First-principles data

DFT (r2SCAN) gives NiMnS2 (Pnnm) a theoretical density of 4.76 g/cm^3 and an atomisation energy per atom of 4.21 eV/atom.